{"compound": "Y₂ZrInN", "space_group": "No. 123", "method": "r²SCAN", "plasma frequency ωp [eV]": 3.24, "RMS Fermi velocity [×10⁵ m/s]": 4.71, "interconnect figure of merit ρλ [×10⁻¹⁶ Ω m²]": 22.5, "lowest Drude plasma frequency [eV]": 3.23, "maximum plasma energy ħω_p [eV]": 3.24, "ρλ product along the best axis [×10⁻¹⁶ Ω m²]": 21.6}
{"compound": "MoFe6Al5", "space_group": "Cmmm", "method": "r²SCAN", "plasma frequency ωp [eV]": 2.25, "RMS Fermi velocity [×10⁵ m/s]": 2.14, "interconnect figure of merit ρλ [×10⁻¹⁶ Ω m²]": 22.5, "lowest Drude plasma frequency [eV]": 1.60, "maximum plasma energy ħω_p [eV]": 2.53, "ρλ product along the best axis [×10⁻¹⁶ Ω m²]": 17.8}
{"compound": "CaLaRh₂N₂", "space_group": "No. 115", "method": "r²SCAN", "plasma frequency ωp [eV]": 4.74, "RMS Fermi velocity [×10⁵ m/s]": 6.60, "interconnect figure of merit ρλ [×10⁻¹⁶ Ω m²]": 14.8, "lowest Drude plasma frequency [eV]": 0.97, "maximum plasma energy ħω_p [eV]": 5.76, "ρλ product along the best axis [×10⁻¹⁶ Ω m²]": 10.1}
{"compound": "ScNb₅", "space_group": "No. 65", "method": "r²SCAN", "plasma frequency ωp [eV]": 5.18, "RMS Fermi velocity [×10⁵ m/s]": 3.94, "interconnect figure of merit ρλ [×10⁻¹⁶ Ω m²]": 7.86, "lowest Drude plasma frequency [eV]": 4.62, "maximum plasma energy ħω_p [eV]": 5.86, "ρλ product along the best axis [×10⁻¹⁶ Ω m²]": 6.04}
{"compound": "CaAu₂Ge", "space_group": "No. 62", "method": "r²SCAN", "plasma frequency ωp [eV]": 3.84, "RMS Fermi velocity [×10⁵ m/s]": 5.14, "interconnect figure of merit ρλ [×10⁻¹⁶ Ω m²]": 18.5, "lowest Drude plasma frequency [eV]": 3.29, "maximum plasma energy ħω_p [eV]": 4.25, "ρλ product along the best axis [×10⁻¹⁶ Ω m²]": 14.3}
{"compound": "NbMnSi", "space_group": "No. 189", "method": "r²SCAN", "plasma frequency ωp [eV]": 1.84, "RMS Fermi velocity [×10⁵ m/s]": 1.81, "interconnect figure of merit ρλ [×10⁻¹⁶ Ω m²]": 28.2, "lowest Drude plasma frequency [eV]": 1.80, "maximum plasma energy ħω_p [eV]": 1.85, "ρλ product along the best axis [×10⁻¹⁶ Ω m²]": 27.5}
{"compound": "BaIn₃Ge₂", "space_group": "No. 12", "method": "r²SCAN", "plasma frequency ωp [eV]": 2.78, "RMS Fermi velocity [×10⁵ m/s]": 5.39, "interconnect figure of merit ρλ [×10⁻¹⁶ Ω m²]": 36.0, "lowest Drude plasma frequency [eV]": 2.42, "maximum plasma energy ħω_p [eV]": 3.25, "ρλ product along the best axis [×10⁻¹⁶ Ω m²]": 26.5}
{"compound": "Y₇Au₂Se₂", "space_group": "No. 44", "method": "r²SCAN", "plasma frequency ωp [eV]": 2.09, "RMS Fermi velocity [×10⁵ m/s]": 2.87, "interconnect figure of merit ρλ [×10⁻¹⁶ Ω m²]": 34.9, "lowest Drude plasma frequency [eV]": 1.10, "maximum plasma energy ħω_p [eV]": 3.27, "ρλ product along the best axis [×10⁻¹⁶ Ω m²]": 15.3}
{"compound": "Ba₆Mg₁₅In₈", "space_group": "No. 225", "method": "r²SCAN", "plasma frequency ωp [eV]": 2.91, "RMS Fermi velocity [×10⁵ m/s]": 4.52, "interconnect figure of merit ρλ [×10⁻¹⁶ Ω m²]": 27.8}
{"compound": "Ba₂Pt₄InSn₃", "space_group": "No. 115", "method": "r²SCAN", "plasma frequency ωp [eV]": 4.09, "RMS Fermi velocity [×10⁵ m/s]": 5.15, "interconnect figure of merit ρλ [×10⁻¹⁶ Ω m²]": 15.9, "lowest Drude plasma frequency [eV]": 3.23, "maximum plasma energy ħω_p [eV]": 4.46, "ρλ product along the best axis [×10⁻¹⁶ Ω m²]": 13.0}
{"compound": "Sr2Pd6InSb", "space_group": "C2/m", "method": "r²SCAN", "plasma frequency ωp [eV]": 2.96, "RMS Fermi velocity [×10⁵ m/s]": 3.98, "interconnect figure of merit ρλ [×10⁻¹⁶ Ω m²]": 24.5, "lowest Drude plasma frequency [eV]": 2.54, "maximum plasma energy ħω_p [eV]": 3.17, "ρλ product along the best axis [×10⁻¹⁶ Ω m²]": 22.0}
{"compound": "In₈Ga", "space_group": "No. 139", "method": "r²SCAN", "plasma frequency ωp [eV]": 9.26, "RMS Fermi velocity [×10⁵ m/s]": 14.1, "interconnect figure of merit ρλ [×10⁻¹⁶ Ω m²]": 8.70, "lowest Drude plasma frequency [eV]": 9.10, "maximum plasma energy ħω_p [eV]": 9.58, "ρλ product along the best axis [×10⁻¹⁶ Ω m²]": 8.11}
{"compound": "ScIr₂Al", "space_group": "No. 123", "method": "r²SCAN", "plasma frequency ωp [eV]": 2.22, "RMS Fermi velocity [×10⁵ m/s]": 5.43, "interconnect figure of merit ρλ [×10⁻¹⁶ Ω m²]": 62.1, "lowest Drude plasma frequency [eV]": 1.32, "maximum plasma energy ħω_p [eV]": 3.37, "ρλ product along the best axis [×10⁻¹⁶ Ω m²]": 27.9}
{"compound": "Sr₅RhAg", "space_group": "No. 11", "method": "r²SCAN", "plasma frequency ωp [eV]": 1.87, "RMS Fermi velocity [×10⁵ m/s]": 3.23, "interconnect figure of merit ρλ [×10⁻¹⁶ Ω m²]": 48.5, "lowest Drude plasma frequency [eV]": 1.57, "maximum plasma energy ħω_p [eV]": 2.04, "ρλ product along the best axis [×10⁻¹⁶ Ω m²]": 41.2}
{"compound": "CaPd₄Ga₂", "space_group": "No. 136", "method": "r²SCAN", "plasma frequency ωp [eV]": 4.52, "RMS Fermi velocity [×10⁵ m/s]": 5.98, "interconnect figure of merit ρλ [×10⁻¹⁶ Ω m²]": 15.5, "lowest Drude plasma frequency [eV]": 4.13, "maximum plasma energy ħω_p [eV]": 5.22, "ρλ product along the best axis [×10⁻¹⁶ Ω m²]": 11.6}
{"compound": "CaMg₂Ag₂", "space_group": "No. 139", "method": "r²SCAN", "plasma frequency ωp [eV]": 6.24, "RMS Fermi velocity [×10⁵ m/s]": 8.80, "interconnect figure of merit ρλ [×10⁻¹⁶ Ω m²]": 11.7, "lowest Drude plasma frequency [eV]": 6.07, "maximum plasma energy ħω_p [eV]": 6.32, "ρλ product along the best axis [×10⁻¹⁶ Ω m²]": 11.4}
{"compound": "Sr₄PdSn", "space_group": "No. 15", "method": "r²SCAN", "plasma frequency ωp [eV]": 2.03, "RMS Fermi velocity [×10⁵ m/s]": 3.30, "interconnect figure of merit ρλ [×10⁻¹⁶ Ω m²]": 42.0, "lowest Drude plasma frequency [eV]": 1.79, "maximum plasma energy ħω_p [eV]": 2.35, "ρλ product along the best axis [×10⁻¹⁶ Ω m²]": 34.5}
{"compound": "Mg7In4", "space_group": "P-6m2", "method": "r²SCAN", "plasma frequency ωp [eV]": 5.25, "RMS Fermi velocity [×10⁵ m/s]": 9.24, "interconnect figure of merit ρλ [×10⁻¹⁶ Ω m²]": 18.1, "lowest Drude plasma frequency [eV]": 3.92, "maximum plasma energy ħω_p [eV]": 7.22, "ρλ product along the best axis [×10⁻¹⁶ Ω m²]": 11.1}
{"compound": "Ti₆Co₅Pd", "space_group": "No. 71", "method": "r²SCAN", "plasma frequency ωp [eV]": 3.62, "RMS Fermi velocity [×10⁵ m/s]": 3.01, "interconnect figure of merit ρλ [×10⁻¹⁶ Ω m²]": 12.1, "lowest Drude plasma frequency [eV]": 3.43, "maximum plasma energy ħω_p [eV]": 3.86, "ρλ product along the best axis [×10⁻¹⁶ Ω m²]": 10.3}
{"compound": "La₂SiN₃", "space_group": "No. 64", "method": "r²SCAN", "plasma frequency ωp [eV]": 3.21, "RMS Fermi velocity [×10⁵ m/s]": 4.40, "interconnect figure of merit ρλ [×10⁻¹⁶ Ω m²]": 21.9, "lowest Drude plasma frequency [eV]": 2.66, "maximum plasma energy ħω_p [eV]": 3.60, "ρλ product along the best axis [×10⁻¹⁶ Ω m²]": 17.6}
{"compound": "Sr2Pd6Ge", "space_group": "C2/m", "method": "r²SCAN", "plasma frequency ωp [eV]": 3.42, "RMS Fermi velocity [×10⁵ m/s]": 5.80, "interconnect figure of merit ρλ [×10⁻¹⁶ Ω m²]": 25.2, "lowest Drude plasma frequency [eV]": 3.12, "maximum plasma energy ħω_p [eV]": 3.92, "ρλ product along the best axis [×10⁻¹⁶ Ω m²]": 19.4}
{"compound": "GdCuAs₂", "space_group": "No. 129", "method": "r²SCAN", "plasma frequency ωp [eV]": 5.19, "RMS Fermi velocity [×10⁵ m/s]": 10.3, "interconnect figure of merit ρλ [×10⁻¹⁶ Ω m²]": 20.9, "lowest Drude plasma frequency [eV]": 0.74, "maximum plasma energy ħω_p [eV]": 6.33, "ρλ product along the best axis [×10⁻¹⁶ Ω m²]": 14.0}
{"compound": "Au₄AlP₁₀", "space_group": "No. 160", "method": "r²SCAN", "plasma frequency ωp [eV]": 1.85, "RMS Fermi velocity [×10⁵ m/s]": 3.00, "interconnect figure of merit ρλ [×10⁻¹⁶ Ω m²]": 47.1, "lowest Drude plasma frequency [eV]": 0.82, "maximum plasma energy ħω_p [eV]": 2.20, "ρλ product along the best axis [×10⁻¹⁶ Ω m²]": 34.1}
{"compound": "VMoN2", "space_group": "P63/mmc", "method": "r²SCAN", "plasma frequency ωp [eV]": 3.69, "RMS Fermi velocity [×10⁵ m/s]": 3.72, "interconnect figure of merit ρλ [×10⁻¹⁶ Ω m²]": 14.4, "lowest Drude plasma frequency [eV]": 3.19, "maximum plasma energy ħω_p [eV]": 3.91, "ρλ product along the best axis [×10⁻¹⁶ Ω m²]": 13.2}
{"compound": "CoIr₄Ga₅", "space_group": "No. 123", "method": "r²SCAN", "plasma frequency ωp [eV]": 3.98, "RMS Fermi velocity [×10⁵ m/s]": 6.61, "interconnect figure of merit ρλ [×10⁻¹⁶ Ω m²]": 22.9, "lowest Drude plasma frequency [eV]": 2.48, "maximum plasma energy ħω_p [eV]": 4.55, "ρλ product along the best axis [×10⁻¹⁶ Ω m²]": 17.5}
{"compound": "Mn4Cr3Se8", "space_group": "R-3m", "method": "r²SCAN", "plasma frequency ωp [eV]": 1.86, "RMS Fermi velocity [×10⁵ m/s]": 2.92, "interconnect figure of merit ρλ [×10⁻¹⁶ Ω m²]": 43.8, "lowest Drude plasma frequency [eV]": 1.83, "maximum plasma energy ħω_p [eV]": 1.88, "ρλ product along the best axis [×10⁻¹⁶ Ω m²]": 43.6}
{"compound": "Sc₆P₂O", "space_group": "No. 14", "method": "r²SCAN", "plasma frequency ωp [eV]": 1.44, "RMS Fermi velocity [×10⁵ m/s]": 1.34, "interconnect figure of merit ρλ [×10⁻¹⁶ Ω m²]": 34.6, "lowest Drude plasma frequency [eV]": 1.33, "maximum plasma energy ħω_p [eV]": 1.53, "ρλ product along the best axis [×10⁻¹⁶ Ω m²]": 29.9}
{"compound": "La₆Ag₂Al", "space_group": "No. 71", "method": "r²SCAN", "plasma frequency ωp [eV]": 1.76, "RMS Fermi velocity [×10⁵ m/s]": 1.74, "interconnect figure of merit ρλ [×10⁻¹⁶ Ω m²]": 30.1, "lowest Drude plasma frequency [eV]": 1.69, "maximum plasma energy ħω_p [eV]": 1.83, "ρλ product along the best axis [×10⁻¹⁶ Ω m²]": 28.7}
{"compound": "TaMoGa", "space_group": "No. 107", "method": "r²SCAN", "plasma frequency ωp [eV]": 2.86, "RMS Fermi velocity [×10⁵ m/s]": 3.99, "interconnect figure of merit ρλ [×10⁻¹⁶ Ω m²]": 26.5, "lowest Drude plasma frequency [eV]": 2.65, "maximum plasma energy ħω_p [eV]": 3.26, "ρλ product along the best axis [×10⁻¹⁶ Ω m²]": 20.5}
{"compound": "La₂Ni₃AuSn₄", "space_group": "No. 115", "method": "r²SCAN", "plasma frequency ωp [eV]": 4.44, "RMS Fermi velocity [×10⁵ m/s]": 5.78, "interconnect figure of merit ρλ [×10⁻¹⁶ Ω m²]": 15.0, "lowest Drude plasma frequency [eV]": 3.93, "maximum plasma energy ħω_p [eV]": 4.67, "ρλ product along the best axis [×10⁻¹⁶ Ω m²]": 13.3}
{"compound": "Pd₁₂Ag₃Al", "space_group": "No. 123", "method": "r²SCAN", "plasma frequency ωp [eV]": 5.25, "RMS Fermi velocity [×10⁵ m/s]": 3.88, "interconnect figure of merit ρλ [×10⁻¹⁶ Ω m²]": 8.64, "lowest Drude plasma frequency [eV]": 5.23, "maximum plasma energy ħω_p [eV]": 5.28, "ρλ product along the best axis [×10⁻¹⁶ Ω m²]": 8.50}
{"compound": "Y₃Rh₇Si₄", "space_group": "No. 12", "method": "r²SCAN", "plasma frequency ωp [eV]": 2.39, "RMS Fermi velocity [×10⁵ m/s]": 3.11, "interconnect figure of merit ρλ [×10⁻¹⁶ Ω m²]": 30.1, "lowest Drude plasma frequency [eV]": 1.77, "maximum plasma energy ħω_p [eV]": 3.04, "ρλ product along the best axis [×10⁻¹⁶ Ω m²]": 20.4}